Simulation summary

amorphous Si3N4 with 4.3 NH2 and 4.3 NH per nm², reaction Mo(CO)6 → MoC6O6(NH2)* (in which the surface's Si-N bond parts, with what it took from the surface in brackets) at a full inhibitor layer of trichloro(propyl)silane (bound by Si(nPr)Cl3 + H* → SiC3H7Cl2* + HCl; 2.6 per nm²), 1.16 nm² cell | r²SCAN+rVV10 (remark: an unconfirmed saddle; one patch of a glass that a learned potential made; the slab has a lower form) | Bader charge on the reacting Si atom in the transition state 3.13 e | Bader charge on the reacting N atom in the transition state -1.25 e | Bader charge on the reacting C atom in the transition state 0.91 e | Bader charge on the reacting O atom in the transition state -1.32 e
CH₂CHC(O)CHCCC* + O* -> CH₂CC(O)CHCCC* + OH* on Ir (211) | r²SCAN+rVV10//rev-vdW-DF2 (remark: not checked against measurements) | reaction energy E_rxn, non-interacting separate adsorbates 0.43 eV
α-quartz SiO2 (space group P3221), B on Si's site, charge +1, spin 1, about C2 symmetry | DD-PBE0 on HSE06 geometries (remark: a lower, rearranged state exists; HSE06, which gave the structure, may spread the hole too far) | total spin population on the B atoms -0.04 electrons | total spin population on the O atoms 2.06 electrons | total spin population on the Si atoms -0.01 electrons
gas-phase dissociative ionization e⁻ + BCl2(OEt) → BCl2⁺ + OEt + 2 e⁻ | ωB97M-V//ωB97X-D3(BJ) (remark: not checked against measurements; a structure keeps a stray imaginary mode) | thermodynamic threshold (T = 0 K) 13.05 eV
4H-SiC (space group P63mc), P on Si's site next to a vacancy of Si, 4H polytype, charge -1, spin 1, on the hexagonal site of Si and the quasi-cubic site of Si, about Cs symmetry | PBEsol on HSE06 geometries | total spin population on the C atoms 1.83 electrons | total spin population on the P atoms 0.00 electrons | total spin population on the Si atoms 0.17 electrons
gamma-ZrH, r2SCAN-relaxed structure | r²SCAN + Boltzmann transport with a constant relaxation time (remark: this method missed its lab check on Hall coefficients for a constant mean free path; the mean Hall coefficient's sign depends on the scattering that is assumed; so anisotropic that a polycrystal's value can lie far from the mean) | normal Hall coefficient at 295 K (low field along a, negative for n-type conduction) -1.05 ×10⁻¹⁰ m³/C | R_H (ordinary, B → 0, B ∥ c, T = 295 K, negative if electron-like) 0.403 ×10⁻¹⁰ m³/C | directionally averaged low-field Hall coefficient R_0 at T = 295 K -0.565 ×10⁻¹⁰ m³/C
gas-phase dissociation Ru(acac)2(CO)2 → Ru(acac)(CO)2 + acac, acac: acetylacetonato | r²SCAN-D4//ωB97X-D3(BJ) (remark: not checked against measurements) | 0 K bond dissociation energy 3.28 eV
pristine amorphous HfO₂, (dimethylamino)trimethylsilane adsorbed, lateral cell area: 1.19 nm² | rev-vdW-DF2//r²SCAN+rVV10 (remark: this method missed its lab check on desorption; one patch of a glass that a learned potential made) | non-dissociative adsorption energy (negative if bound) -1.54 eV
reaction MoCp2(NH)* → MoCp2* + NH* on Mo/N-terminated β-Mo2N(001) | harmonic transition-state theory on optB88-vdW//rev-vdW-DF2 (remark: the same calculation in rev-vdW-DF2 missed its lab check on barriers; the program warned about an electronic state; the barrier may be far too high, as the path may not begin at the reactant's lowest pose) | base-10 logarithm of the forward reaction rate constant in s⁻¹ at 200 °C 6.2 | base-10 logarithm of the forward reaction rate constant in s⁻¹ at 300 °C 7.4 | base-10 logarithm of the forward reaction rate constant in s⁻¹ at 400 °C 8.2
•N≡Ga2Al center near the SiO₂ interface with polar Al₀.₂₅Ga₀.₇₅N surfaces, 0.8 Å into the Al0.25Ga0.75N from interface 2, the N face, (000-1), of Al0.25Ga0.75N against SiO2, total charge 0, reaction: N• + H2 → N-H + H | DFT-HSE06 (remark: one path at one site in one model; the start is hardly a minimum; the reactants have a lower arrangement; not checked against measurements) | activation energy of the forward reaction 0.01 eV | energy difference between final and initial states, E_f − E_i -0.75 eV
gas-phase reaction Al(acac)3 + NH3 → Al(NH2)(acac)2 + Hacac, acac: acetylacetonato | ωB97M-V (remark: not checked against measurements; the saddle lies below the separated products; the barrier from the reactants' complex may be much higher) | single-step enthalpy barrier at 298 K from separated reactants 132.0 kJ/mol | apparent Gibbs free energy barrier of the single step at 298 K and 1 bar, relative to infinitely separated reactants 175 kJ/mol | apparent Gibbs free energy barrier of the single step at 500 K and 1 bar, relative to infinitely separated reactants 205 kJ/mol | apparent Gibbs free energy barrier of the single step at 700 K and 1 bar, relative to infinitely separated reactants 235 kJ/mol | single-step activation entropy from isolated reactants at T = 298 K, p = 1 bar -144 J/(mol K)
C (space group Fd-3m), O on C's site next to O on C's site, in its lowest form at each charge | DFT-r2SCAN | relaxation volume in charge state +2 with the Fermi level at the valence band maximum 3.0 Å3 | Ω_rel for q = +2 with E_F at the conduction-band minimum 4.7 Å3 | dΔE_f/dε for (001) in-plane biaxial strain (positive in tension), q = +2, ε_F = 0 at the VBM -152 meV/% | minimum ∂E_form/∂ε over orientations, uniaxial tension along [110] with lateral relaxation, charge state +2, Fermi level at E_v -170 meV/% | formation energy change per unit tensile strain under [110] uniaxial stress, highest value over orientations, q = +2, E_F at the valence band maximum 20 meV/%
beta-Ga2O3 (space group C2/m), Ir on Ga's site, on the 4i site with 6 O neighbours at a mean 2.00 Å | r²SCAN with HSE06 band edges | zero-phonon line for hole capture in charge state 0 2.43 eV | Franck–Condon shift for hole capture at charge 0 0.72 eV | mean phonon energy ħω for hole capture at q = 0 77 meV | lower bound on the electron–phonon coupling strength (Huang–Rhys S) for hole capture at defect charge 0 9.3 | classical barrier for nonradiative hole capture in charge state 0 1.01 eV | photoluminescence linewidth at 300 K for recombination of a valence-band hole with the defect in charge state 0 0.59 eV
gas-phase dissociative ionization e⁻ + MoEtCl3 → MoEtCl2 + Cl⁺ + 2 e⁻ | PBE0-D3(BJ)//ωB97X-D3(BJ) (remark: not checked against measurements) | thermodynamic threshold (T = 0 K) 16.75 eV
amorphous InGaZnO₄ with a low mass density of 5.53 g cm⁻³, Ga atom (bonded to 4 O at 1.80 to 1.90 Å) (the lower in coupling of 2 such), defect-free, melt-quenched sample 1 | DFT-r2SCAN (remark: such values missed their lab check; a learned potential made the glass) | ⁷¹Ga quadrupole coupling constant (C_Q) -22.5 MHz | asymmetry parameter η of the electric field gradient tensor 0.52
Hf on Te's site in free-standing monolayer 2H-MoTe2 | dielectric-dependent range-separated hybrid r²SCAN (remark: such values missed their lab check) | (0/+1) level relative to the valence band maximum 0.36 eV | (0/+1) level's depth below the conduction band minimum 1.55 eV | (+1/0) transition level referenced to vacuum -5.04 eV
bcc Mo symmetric tilt GB (Σ = 33, boundary plane (441), rotation axis [1-10]) | DFT-r2SCAN (remark: not checked against measurements) | separation work 4.45 J/m²
gas-phase dissociation Fe(iPr-amd)⁺ → Fe⁺ + iPr-amd, iPr-amd: N,N'-diisopropylacetamidinato | ωB97M-V//ωB97X-D3(BJ) (remark: not checked against measurements; a ground state's spin is unsure) | D(0 K) 5.12 eV
amorphous In-Ga-Zn-O (In:Ga:Zn = 3:1:1), O atom (bonded to 1 In and 2 Ga at 1.80 to 2.11 Å), defect-free, melt-quenched sample 3 | DFT-r2SCAN (remark: such values missed their lab check; a learned potential made the glass) | NQCC C_Q for ¹⁷O 3.96 MHz | asymmetry parameter η of the electric field gradient tensor 0.29
pristine Rh(111), surface Rh atom (bonded to 2 H and 9 Rh; 0.2 Å above the adsorbate-free surface's top heavy atom) beside intact adsorbed H2, areal coverage of 1.01 per square nanometer | RPBE ΔSCF on r²SCAN+rVV10 geometries (remark: partly dissociated, with a bond stretched by over 18%; at best metastable, as a reacted form is lower) | E_B(Rh 3d5/2) (E_F = 0, calibrated to one experimental line) 307.36 eV | Rh 3d5/2 chemical shift referenced to the substrate's own Rh 3d5/2 line 0.14 eV
gaseous BH2Et, name: ethylborane | r²SCAN-D4//ωB97X-D3(BJ) (remark: this method's mean absolute error is over its lab check's limit) | vertical ionisation energy (VIE) 10.92 eV
SiH₄* → SiH₃* + H* on Ru(0001) already carrying 11.8 × 10¹⁴ Si adatoms/cm², simulation cell of 1.02 nm² in the surface plane | r²SCAN+rVV10//rev-vdW-DF2 (remark: the same calculation in rev-vdW-DF2 missed its lab check on clean surfaces' barriers; the surface itself rearranges; the layer rearranges into a lower form than its reference; the layer has a lower arrangement that the search missed) | transition-state energy relative to the separately adsorbed products 1.94 eV
bare monoclinic WO₃(001) substrate, ordered monolayer of the thiol C11H24S (R-SH → RS* + H*, R = undecyl, H* on a surface anion), Γ = 3.69 molecules nm⁻², 2/cell | BEEF-vdW on rev-vdW-DF2 geometries (remark: not checked against measurements; protons moved, so the layer isn't quite the equation's product) | ΔE_rxn per molecule (vs uncoated surface + gas, negative if favourable) -1.26 eV
the gas-phase reaction Sc(MeCp)3 + NH3 → Sc(MeCp)2(NH2) + MeCpH | PBE0-D3(BJ) | imaginary frequency of the transition state (absolute value) 918 1/cm | transition-state N-H bond length (bond being broken) 1.506 Å | transition-state Sc-C bond length (bond being broken) 3.681 Å | length of the incipient C-H bond at the first-order saddle point 1.286 Å | length of the incipient Sc-N bond at the first-order saddle point 2.118 Å